Calculated properties

ordered Li0.5Na0.5BiTe2 in #10
functional: GGA-PBEsol
remark: without LO-TO splitting
top zone-centre optical mode: 170 1/cm